Calculated properties

At the r2SCAN+SOC level, a neutral Zr-on-Al antisite (Zr_Al) in ordered Zr₂Ga₀.₅Al₀.₅ (space group P4/mcc) (24-atom supercell, referenced to the pure elements) shows an E_form of 1.75 eV.